In the lab, TiNi (austenite, Pm-3m) shows a band gap of 0 eV (metallic, no gap). Calculations on TiNi [P4/nmm] with GW (G₀W₀@PBEsol) yield a calculated electronic band gap of 0.00 eV. Calculations on Ti2MoWAg6Al6 [Fmmm] (+2.4% axial strain in the [010] direction) with PBEsol yield an atomic volume of 16.0 A^3/atom. Calculations on Ag2ZnAsSeS3 [P1] with MGGAC yield an average DOS within approximately ±0.4 eV of the Fermi level of 0.290 states/eV per atom. Calculations on Ba2InSnP [P2_1/m] with SevenNet-0 (machine-learned potential) yield an arithmetic mean of the Voigt and Reuss shear moduli of 11.06 GPa, a polycrystalline Young's modulus (Hill) of 29.13 GPa, a polycrystalline Poisson's ratio ν (Hill average) of 0.317, a longitudinal sound velocity v_l (polycrystalline) of 2.827 km s⁻¹, an isotropic aggregate V_S of 1.463 km s⁻¹ and a Debye temperature derived from elastic moduli of 149.6 K. With SevenNet-0 (machine-learned potential), we obtain for CdLaAu2Zn2 [P-3m1] (+2.25% uniaxial strain along [11-20]) an energy difference ΔE with respect to the unstrained lattice of 1.706 meV per atom and a uniaxial stress σ (positive in tension) of 1.138 GPa. With LAK, we obtain for CdHgSeTe [Pmm2] (biaxial ε_∥ = +2%, (010) plane) an atomic volume of 35.1 A^3/atom. With r2SCAN, we obtain for Sc2CrNi9 [P4/mmm] an average DOS within approximately ±0.4 eV of the Fermi level of 0.863 states/eV per atom, a spin polarization P close to the Fermi level of 51.84 % and a maximum spin magnetic moment on a single atom of 2.559 μB. With PBEsol, we obtain for Ba2SrTi3O9 [Amm2] an electron effective mass m* of 0.66 m₀. With PBEsol, we obtain for AgPS [Pnma] (at a pressure of 0.5 GPa) an atomic volume of 19.9 A^3/atom. With PBEsol, we obtain for La2Mn2CSi2 [C2/m] a heat of formation of -0.56 eV/atom. In experiments on unstrained LaAlO3 (R-3c), the refractive index is 2 (single crystal, at 611 nm). With HSE06+BSE, we obtain for rhombohedral LaAlO3 ((10-10)-plane biaxial strain: +2%, cell clamped out of plane) an index of refraction at 589 nm (excitons included) of 2.138. With LAK, we obtain for Ti3Nb3Ge4 [Amm2] an average DOS within approximately ±0.2 eV of the Fermi level of 0.344 states/eV per atom. With PBEsol, we obtain for HfZrO2Se2 [Pmm2] (at 8 GPa) (remark: doubtful) an average ε_∞ of 11.24 and a zero-frequency electronic refractive index (directional average) of 3.353. Calculations on Ti2MnFePd2Al2 [P-4m2] with PBEsol yield a calculated electronic band gap of 0.00 eV. Calculations on SnGe2SeTe2 [Cm] with PBEsol yield a calculated smallest direct gap of 0.275 eV. Calculations on Nb3W [Immm] (using the V3W cell parameters) with PBEsol yield a calculated electronic band gap of 0.00 eV.